Computed values

| compound | space group | functional | real part of the dielectric function at 633 nm | imaginary part of the dielectric function at 633 nm |
|---|---|---|---|---|
| tetragonal Ni4Rh4Pt | #139 | DFT (r2SCAN) | -17 | 30 |